Calculated properties

1. chalcopyrite copper thiogallate [I-42d], Mg substitutional on Cu: DFT-HSE06 (remark: further charges may be stable) (+/0) thermodynamic transition level above the valence band edge 2.12 eV, (+/0) thermodynamic transition level below the conduction band edge 0.03 eV
2. BaSr2(AsO4)2 [R-3m], O vacancy, site 18h at 0.16 0.84 0.56: r²SCAN with HSE06 band edges (remark: further charges may be stable; The perfect crystal gains by a distortion that a defect or a carrier set off in another calculation, so it is probably unstable at 0 K, and these numbers are for the undistorted form) (2+/0) thermodynamic transition level above the valence band edge 2.42 eV, (2+/0) thermodynamic transition level below the conduction band edge 3.68 eV
3. AlAgGe2O6 [C2/c], Mn substitutional on Al: DFT-HSE06 (remark: further charges may be stable) (+/0) thermodynamic transition level above the valence band edge 0.05 eV, (+/0) thermodynamic transition level below the conduction band edge 3.19 eV, (0/-) thermodynamic transition level above the valence band edge 1.68 eV, (0/-) thermodynamic transition level below the conduction band edge 1.56 eV
4. AlBeLa3S7 [P6_3], Ni substitutional on Al: r²SCAN with HSE06 band edges (+/0) thermodynamic transition level above the valence band edge 0.37 eV, (+/0) thermodynamic transition level below the conduction band edge 2.64 eV, (0/-) thermodynamic transition level above the valence band edge 0.48 eV, (0/-) thermodynamic transition level below the conduction band edge 2.52 eV, (-/3-) thermodynamic transition level above the valence band edge 2.14 eV, (-/3-) thermodynamic transition level below the conduction band edge 0.87 eV
5. BeMgSe2 [I-42d], missing Be atom: r²SCAN with HSE06 band edges (-/2-) thermodynamic transition level above the valence band edge 1.88 eV, (-/2-) thermodynamic transition level below the conduction band edge 1.77 eV
6. W3Se4S2 [P-6m2], missing W atom, Wyckoff site 2h, x = 1/3, y = 2/3, z = 0.32: r²SCAN+rVV10 with HSE06 band edges (remark: The perfect crystal gains by a distortion that a defect or a carrier set off in another calculation, so it is probably unstable at 0 K, and these numbers are for the undistorted form) (0/-) thermodynamic transition level above the valence band edge 0.77 eV, (0/-) thermodynamic transition level below the conduction band edge 0.30 eV
7. fluorite calcium difluoride, O substitutional on F next to a La substitutional on Ca: DFT-HSE06 (+/0) thermodynamic transition level above the valence band edge 3.00 eV, (+/0) thermodynamic transition level below the conduction band edge 6.45 eV
8. NbTaLi2O6 [R3], Ti substitutional on Nb: DFT-HSE06 (3+/2+) thermodynamic transition level above the valence band edge 1.22 eV, (3+/2+) thermodynamic transition level below the conduction band edge 3.93 eV